The band of the Hf-N stretch of NH bonded to Hf and N (mixed with the skeletal bend at NH bonded to Hf and N; one mode per cell) at the reacting site after the step O-HfCl3* + N2H4 → O-HfCl2(NHNH2)* + HCl (earlier: HfCl4 binds at O-H and loses Cl as HCl) on (101)-oriented alpha-cristobalite SiO2 with 4.9 Q3 Si-OH surface sites per nm² (1.6 nm² surface cell) was studied in DFT (PBEsol) (remark: such values missed their lab check in r2SCAN+rVV10; the product may have lower forms), where its harmonic frequency equals 539 1/cm. gaseous RhBr2 (name: rhodium dibromide) was studied in ωB97X-D3(BJ), where its ω_harm (mode 1 of 4, numbered by increasing wavenumber) equals 46 1/cm, its ω_harm (mode 2 of 4, numbered by increasing wavenumber) equals 46 1/cm, its ω_harm (mode 3 of 4, numbered by increasing wavenumber) equals 221 1/cm and its ω_harm (mode 4 of 4, numbered by increasing wavenumber) equals 336 1/cm. Within r²SCAN+rVV10, a gain peak (mostly the scissor of NH2 bonded to Si; the higher in wavenumber of 2 such) in the infrared difference spectrum (after less before, reacting groups only, field normal to the surface, 20 cm-1 line width) of the step N-MoF5* + NH3 → N-MoF4(NH2)* + HF (earlier: MoF6 binds at N-H and loses F as HF; one surface proton had also moved) on β-Si3N4(0001) surface terminated with 6.0 NH2 and 6.0 NH per nm² (1.5 nm² surface cell) (remark: such values missed their lab check in r2SCAN+rVV10; the product may have lower forms) is found to have a harmonic frequency of 1596 1/cm. A gain peak (mostly the bend of CH bonded to two C and Hf; the lower in wavenumber of 2 such) in the infrared difference spectrum (after less before, reacting groups only, field normal to the surface, 20 cm-1 line width) of the step Si-H* + HfCp(NMe2)3 → Si-Hf(C5H5)(NMe2)2* + HNMe2 on Si(100)-(2×1), with one H on each dimer atom (1.2 nm² cell) was studied in r²SCAN+rVV10 (remark: the product may have lower forms), where its harmonic frequency equals 1030 1/cm. gaseous HOBr (name: hypobromous acid) was studied in ωB97X-D3(BJ), where its ω_harm (mode 1 of 3, numbered by increasing wavenumber) equals 691 1/cm, its ω_harm (mode 2 of 3, numbered by increasing wavenumber) equals 1206 1/cm and its ω_harm (mode 3 of 3, numbered by increasing wavenumber) equals 3834 1/cm. The band of the bend of OH bonded to two Hf (the higher in wavenumber of 2 such; one mode per cell) at the reacting site after the step O-H* + SiMe3Cl → O-SiMe3* + HCl on hydroxylated m-HfO2(-111) with 2.3 terminal and 2.3 bridging OH groups per nm² (1.3 nm² surface cell) was studied in DFT (PBEsol) (remark: such values missed their lab check in r2SCAN+rVV10; the product may have lower forms), where its harmonic frequency equals 1008 1/cm. Within r²SCAN+rVV10, a gain peak (mostly the symmetric C-H stretch of CH3 bonded to Si) in the infrared difference spectrum (after less before, reacting groups only, field normal to the surface, 20 cm-1 line width) of the step O-H* + SiMe3(NMe2) → O-SiMe3* + HNMe2 on hydroxylated MgO(111), with 13.1 bridging OH per nm² (0.9 nm² surface cell) (remark: such values missed their lab check in r2SCAN+rVV10; the product may have lower forms) is found to have a harmonic frequency of 2996 1/cm. Within ωB97X-D3(BJ), gaseous AlCl2⁻ (singlet, anion of: aluminium dichloride) is found to have an ω_harm (mode 1 of 3, numbered by increasing wavenumber) of 148 1/cm, an ω_harm (mode 2 of 3, numbered by increasing wavenumber) of 351 1/cm and an ω_harm (mode 3 of 3, numbered by increasing wavenumber) of 370 1/cm. Within RPBE at r²SCAN's lattice, Mg on Si's site next to interstitial C in 4H-SiC [P63mc] (4H polytype, charge -2, Cs symmetry, local vibrational mode: the highest of 3, mainly a stretch of C-C) is found to have a harmonic vibrational frequency of 1574 1/cm. gaseous InBrI⁻ (singlet, anion of: bromoiodoindium) was studied in ωB97X-D3(BJ), where its ω_harm (mode 1 of 3, numbered by increasing wavenumber) equals 52 1/cm, its ω_harm (mode 2 of 3, numbered by increasing wavenumber) equals 145 1/cm and its ω_harm (mode 3 of 3, numbered by increasing wavenumber) equals 178 1/cm. The C-Hf pair (C_{O}–Hf_{Al}) in α-alumina [No. 167] (charge +1, C1 symmetry, local vibrational mode: the only one) was studied in PBEsol at r²SCAN's lattice (remark: its lab check passed, but had no case like this; may lie within the host's longitudinal optical band), where its harmonic vibrational frequency equals 909 1/cm. Within ωB97X-D3(BJ), gaseous AlFCl⁺ (singlet, cation of: chlorofluoroaluminium) is found to have an ω_harm (mode 1 of 4, numbered by increasing wavenumber) of 168 1/cm, an ω_harm (mode 2 of 4, numbered by increasing wavenumber) of 170 1/cm, an ω_harm (mode 3 of 4, numbered by increasing wavenumber) of 546 1/cm and an ω_harm (mode 4 of 4, numbered by increasing wavenumber) of 1048 1/cm. gaseous ScHCl2 (name: dichlorohydridoscandium) was studied in ωB97X-D3(BJ), where its ω_harm (mode 1 of 6, numbered by increasing wavenumber) equals 95 1/cm, its ω_harm (mode 2 of 6, numbered by increasing wavenumber) equals 143 1/cm, its ω_harm (mode 3 of 6, numbered by increasing wavenumber) equals 399 1/cm, its ω_harm (mode 4 of 6, numbered by increasing wavenumber) equals 409 1/cm, its ω_harm (mode 5 of 6, numbered by increasing wavenumber) equals 564 1/cm and its ω_harm (mode 6 of 6, numbered by increasing wavenumber) equals 1647 1/cm. gaseous Fe(OH)⁺ (quintet, cation of: hydroxoiron) was studied in ωB97X-D3(BJ), where its ω_harm (mode 1 of 3, numbered by increasing wavenumber) equals 307 1/cm, its ω_harm (mode 2 of 3, numbered by increasing wavenumber) equals 841 1/cm and its ω_harm (mode 3 of 3, numbered by increasing wavenumber) equals 3891 1/cm. Within ωB97X-D3(BJ), gaseous FNO⁺ (doublet, in loosely held pieces, cation of: nitrosyl fluoride) is found to have an ω_harm (mode 1 of 3, numbered by increasing wavenumber) of 110 1/cm, an ω_harm (mode 2 of 3, numbered by increasing wavenumber) of 155 1/cm and an ω_harm (mode 3 of 3, numbered by increasing wavenumber) of 2515 1/cm. Within RPBE at r²SCAN's lattice, the Al-H pair (Al_{Hf}–H_{i}) in HZO [No. 7] (polar orthorhombic phase, Hf and Zr in alternate (001) planes, charge 0, C1 symmetry, local vibrational mode: the highest of 2, mainly a stretch of O-H) is found to have a harmonic vibrational frequency of 3344 1/cm. Within rev-vdW-DF2, the band of the bend of NH bonded to Al and Hf (mixed with the rock of NH2 bonded to Al; the lower in wavenumber of 2 such; one mode per cell) at the reacting site after the step N-H* + Hf(NMe2)4 → N-Hf(NMe2)3* + HNMe2 on (10-10) surface of AlN with one NH2 group bonded to each outermost aluminum and one hydrogen atom to each outermost nitrogen (0.9 nm² surface cell) (remark: the product may have lower forms) is found to have a harmonic frequency of 686 1/cm. The band of the C-H stretch of CH bonded to three C (4 modes per cell) at the reacting site after the step C-H* + MoO2Cl2 → C-MoO2Cl* + HCl on H-terminated diamond(111) (one H per surface C atom) (0.9 nm² surface cell) was studied in r²SCAN+rVV10 (remark: the product may have lower forms), where its harmonic band position averaged over modes with intensities as weights equals 3010 1/cm, its ν_anh (Morse estimate) equals 2880 1/cm and its harmonic freq. (deuterated, H → D) equals 2212 1/cm. The H-H pair (H_{i}–H_{i}) in hexagonal gallium nitride (charge 0, C3v symmetry, local vibrational mode: the highest of 3, mainly a stretch of H-H) was studied in HSE06 at r²SCAN's lattice, where its harmonic vibrational frequency equals 4447 1/cm. gaseous CClBr⁺ (doublet, cation of: bromochloromethylene) was studied in ωB97X-D3(BJ), where its ω_harm (mode 1 of 3, numbered by increasing wavenumber) equals 283 1/cm, its ω_harm (mode 2 of 3, numbered by increasing wavenumber) equals 657 1/cm and its ω_harm (mode 3 of 3, numbered by increasing wavenumber) equals 1201 1/cm. Within PBEsol at r²SCAN's lattice, the C-Si pair (C_{O}–Si_{Zr}) in monoclinic zirconia [No. 14] (charge +4, at a 3-fold site of O, C1 symmetry, local vibrational mode: the 3rd highest of 3) (remark: its lab check passed, but had no case like this) is found to have a harmonic vibrational frequency of 841 1/cm. gaseous W(O)H (name: hydridooxotungsten) was studied in ωB97X-D3(BJ), where its ω_harm (mode 1 of 3, numbered by increasing wavenumber) equals 550 1/cm, its ω_harm (mode 2 of 3, numbered by increasing wavenumber) equals 1053 1/cm and its ω_harm (mode 3 of 3, numbered by increasing wavenumber) equals 1872 1/cm. The band of the antisymmetric W-O stretch of O bonded to three W (the higher in wavenumber of 2 such; 8 modes per cell) on W(110), with half a layer of O in threefold hollows (2×1) (1.1 nm² cell) was studied in DFT (PBEsol) (remark: such values missed their lab check in r2SCAN+rVV10), where its harmonic band position averaged over modes with intensities as weights equals 435 1/cm. Interstitial P in zinc-blende GaP [F-43m] (charge +1, Cs symmetry, local vibrational mode: the 5th highest of 6 found about its light atoms, mostly of atoms other than the defect's P, in a phonon gap) was studied in DFT (r2SCAN) (remark: its lab check passed, but had no case like this; further local modes may be missing), where its harmonic vibrational frequency equals 316 1/cm.